Calculated properties

Calculations on LaCu2(10-10)/AlInAs2(100) [zincblende (110)] with r2SCAN+rVV10 with HSE06 band edges (remark: this method failed a lab check: a barrier's change between two metals on one substrate) yield an electron barrier of 0.71 eV and a hole barrier of 0.69 eV.

With dielectric-dependent PBE0, we obtain for the interface between a-Nd0.6Ga0.4O0.91N0.39 and InP (remark: a learned potential made the glass; this method failed its lab check; 4f levels left out) a theoretical insulator gap of 3.566 eV.

Calculations on the KCl(110)/Ga2AsP(112) [zincblende (110)] heterojunction with r2SCAN+rVV10 with HSE06 band edges yield a valence offset (film less substrate) of -2.97 eV and a conduction offset (film less substrate) of 1.87 eV.

With r²SCAN, we obtain for a-SiO2/largely crystalline HfO2 with a layer of (Ti,Ga)Ox, Ti:Ga = 75:25 (remark: a learned potential made the glass) a threshold shift of 0.003 V, an added thickness of 2.336 Å and an energy per cation from its crystalline oxide of 0.202 eV.

Calculations on Pm-3m FeCo(110) on P-4m2 Si3Ge(112) [diamond structure (110)] with r2SCAN+rVV10 with HSE06 band edges (remark: this method failed a lab check: a barrier's change between two metals on one substrate) yield an electron barrier of 0.30 eV and a hole barrier of 0.52 eV.

Calculations on monolayer antimonene on TiSe2 with r2SCAN+rVV10 yield a unrelaxed work of separation of 0.254 J/m², a spacing of 3.428 Å, a work function of the contact of 5.525 eV and a change of vacuum level on adding the sheet of -0.485 eV.

With r2SCAN+rVV10 with HSE06 band edges, we obtain for the MgBe2N2(0001)/BaZnO2(0001) heterojunction a valence offset (film less substrate) of 1.28 eV and a conduction offset (film less substrate) of 2.72 eV.

With r2SCAN+rVV10 with HSE06 band edges, we obtain for CrB(010)/AcBr3(10-11) (remark: this method failed a lab check: a barrier's change between two metals on one substrate) an electron barrier of 1.62 eV and a hole barrier of 3.31 eV.

Calculations on the sodium interstitial at the interface between SiO2 and the Si0.75Ge0.25(001) substrate (1.66×10¹⁴ cm⁻²) with r²SCAN (remark: energies inside the insulator are largely the cost of charging the slab; a lone dopant may differ; an idealized interface; this method failed its lab check) yield an energy relative to the main interface site (as an interstitial, in the interior of Si0.75Ge0.25) of 2.16 eV, an energy relative to the main interface site (as an interstitial, in the interface) of 0.00 eV and an energy relative to the main interface site (as an interstitial, in the interior of SiO2) of 1.01 eV.

With r2SCAN+rVV10, we obtain for Im-3m Nb(110) on C2/m As2Te3(201) a shortest distance across of 2.53 Å and an interface dipole of 0.17 eV.

Calculations on C2/c LaNbO4(110) on Cmcm BaZnOS(010) with r2SCAN+rVV10 with HSE06 band edges yield a valence offset (film less substrate) of -0.51 eV and a conduction offset (film less substrate) of 1.37 eV.

Calculations on CdSiAs2(101) with a CuInSe2(101) overlayer with r2SCAN+rVV10 yield a work of separation of 0.75 J/m², a shortest distance across of 2.57 Å and an interface dipole of 0.09 eV.

Calculations on SrTa2O6(100) with a Sn(100) overlayer with r2SCAN+rVV10 yield a shortest distance across of 2.18 Å and an interface dipole of 0.93 eV.

With r²SCAN, we obtain for B_Si at the ScSi(010)/Si(001) interface (1.69×10¹⁴ cm⁻²) (remark: another sort of site lies lower; a nearly equal site gives another shift; a lone dopant may differ; an idealized interface; this method failed its lab check) an energy relative to the main interface site (in place of Si, in the interior of ScSi) of 1.37 eV.

Calculations on the interface between a-Sn0.8Zr0.2O2 and 1L MoSe2 with r2SCAN with hybrid band edges (remark: a learned potential made the glass; this method failed its lab check) yield an electron barrier of -1.094 eV and a hole barrier of 2.785 eV.

Calculations on VIr3(100) with a Sc5Si3(10-10) overlayer with r2SCAN+rVV10 yield a work of separation of 5.10 J/m², a shortest distance across of 2.31 Å and a contact potential of -0.53 eV.